Computed values

## SiSe (space group P2<sub>1</sub>/c)
HSE06 results
calculated band gap E<sub>g</sub>: 1.03 eV

## Sc<sub>2</sub>TiCO<sub>2</sub>(10-11) surface (space group P6<sub>3</sub>/mmc)
r²SCAN results
specific surface energy: 1.68 J m⁻²

## YTa<sub>3</sub>C<sub>4</sub> (space group R-3m)
PBEsol results
volume per atom: 11.8 Å3/atom

## Cs3TiS3 (space group C2/m)
r²SCAN results
net spin moment: 0.00 Bohr magnetons per atom

## Ba3SrHf4O12 (space group I4/mmm)
r2SCAN, at 0 K, by one route results
P<sub>sp</sub>: 0 μC cm⁻²

## Sr<sub>12</sub>Ca<sub>4</sub>BiAs<sub>3</sub>Te<sub>10</sub>(115) surface (space group Pm)
r2SCAN+rVV10 results
specific surface energy: 0.54 J m⁻²

## Ag2RuNbO6 (space group C2)
r²SCAN results
E<sub>form</sub>: -1.38 eV per atom

## ordered SrTe<sub>0.2</sub>Se<sub>0.8</sub> (space group R-3m)
r2SCAN+rVV10 results
volume per atom: 31.7 Å3/atom

## FeTi3TaO10 (space group Imma)
HSE06 results
volume per atom: 11.8 Å3/atom

## CaAg3Ta11O30 (space group R3)
r²SCAN results
calculated minimum direct band gap: 2.89 eV

## Hf<sub>7</sub>B<sub>10</sub>N<sub>2</sub> (space group R-3m)
r²SCAN results
shear modulus of elasticity: 233 GPa
Young's modulus E: 539 GPa

## Ti13Nb3N16 (space group Pm-3m)
r²SCAN results
E<sub>form</sub>: -1.78 eV per atom

## Ba2CoRuO6 (space group P63/mmc)
r²SCAN results
net spin moment: 0.00 Bohr magnetons per atom

## Al<sub>2</sub>Se<sub>3</sub>(010) surface (space group Cc)
r²SCAN results
specific surface energy: 0.42 J m⁻²

## Na5La5V6O26 (space group Pm)
r2SCAN+U results
calculated minimum direct band gap: 0.82 eV

## ordered CaSe<sub>0.5</sub>S<sub>0.5</sub>(10-10) surface (space group P6<sub>3</sub>/mmc)
r2SCAN+rVV10 results
ionisation energy: 5.20 eV

## In<sub>3</sub>AsSe<sub>3</sub> (space group Cm)
HSEsol results
E<sub>form</sub>: -0.54 eV per atom

## Lu<sub>8</sub>Si<sub>4</sub>O<sub>19</sub>(O<sub>2</sub>) (space group P1)
DD-r2SCANH with spin-orbit coupling results
difference between the lowest direct and fundamental band gaps (E<sub>dir</sub> − E<sub>g</sub>) in DD-r2SCANH: 0.00 eV

## MnAlN<sub>2</sub> (space group I-42d), neutral Al vacancy, Al-rich
r²SCAN results
defect formation enthalpy ΔH<sub>f</sub>: 5.78 eV

## Ag2CdO4 (space group Fd-3m)
r²SCAN results
E<sub>form</sub>: -0.25 eV per atom

## BaLa<sub>2</sub>O<sub>4</sub> (space group Fd-3m)
r²SCAN results
mass per unit volume: 5.51 g/cm³
energy relative to the most stable decomposition products: 22 meV per atom
energy of cohesion: 6.45 eV per atom

## NaYP2S6 (space group #4), nonmagnetic calculation
r2SCAN+rVV10 results
mass per unit volume: 2.84 g/cm³
energy of cohesion: 4.19 eV per atom

## LiIrAsP (space group P6<sub>3</sub>mc)
r²SCAN results
bulk modulus K: 132 GPa

## Zr3Ta2Ga3C (space group Cmcm)
r²SCAN results
mass per unit volume: 9.36 g/cm³
energy relative to the most stable decomposition products: 142 meV per atom
energy of cohesion: 6.03 eV per atom
total DOS at the Fermi energy: 0.43 per eV per atom